Simulation summary

Formula & Space group & Functional & Remark & Result \\
\hline
Sc2HfAl & P4/mmm & r2SCAN & - & ΔE_f -0.2 eV per atom \\
Ce2H2BrCl3 & P3m1 & r2SCAN+rVV10 & - & conduction-band effective mass parallel to the ab plane 20 m_e \\
Y3Ag4SnS8 & R-3m & r2SCAN & - & n(S 3p) per atom summed over filled states 4.8; occupied S 3p band centre relative to E_F -3.35 eV \\
CsIr2Sb2 & I4/mmm & r2SCAN+rVV10 & - & mean atoms-in-molecules (AIM) charge on Cs 0.71 e; mean atoms-in-molecules (AIM) charge on Ir -0.66 e; mean atoms-in-molecules (AIM) charge on Sb 0.31 e \\
FePt2 & I4/mmm & r2SCAN & - & unscreened Drude plasma energy 7.10 eV; lowest of the three principal unscreened plasma energies 5.52 eV; plasmonic quality factor −ε_1/ε_2 at 633 nm 0.50; fraction of incident sunlight absorbed by an opaque specimen 30 %; luminous transmittance of a 10 nm thick film 17 %; hyperbolic window width 0.00 eV \\
Cu3Mn3S8 & R-3m & r2SCAN & - & net magnetization 0.40 T; spin polarisation at the Fermi level 64 % \\
Remeika phase Sr3Rh4Sn13 & - & r2SCAN & metallic, and in good metals electrons carry most of the heat & Pugh's ratio B/G 2.19; longitudinal wave speed c_L 3.99 km/s; shear wave velocity 2.13 km/s; Debye-averaged speed of sound 2.38 km/s; θ_D 245 K; minimum lattice thermal conductivity 0.55 W/mK \\
TiV4Ir5 & Pmma & r2SCAN & - & spin contribution to the total magnetic moment with SOC 0.73 μB per formula unit \\
ordered Cd0.5Zn0.5Te & I-42d & r2SCAN+rVV10 & - & elastic modulus c11 63.3 GPa; elastic modulus c12 39.7 GPa; elastic modulus c13 39.5 GPa; elastic modulus c33 60.7 GPa; elastic modulus c44 25.6 GPa; elastic modulus c66 25.6 GPa \\
Bi2In3S7 & Cmc21 & r2SCAN+rVV10 & - & ΔE_f -0.5 eV per atom \\
Ti2P & I4/mmm & r2SCAN & - & n(Ti 3d) per atom summed over filled states 3.1; occupied Ti 3d band centre relative to E_F -1.86 eV; n(P 3p) per atom summed over filled states 3.9; occupied P 3p band centre relative to E_F -4.38 eV \\
HfCu2Ga2 & P4/nmm & r2SCAN & - & mean imaginary part of the interband dielectric function from 800 to 2500 nm 34 \\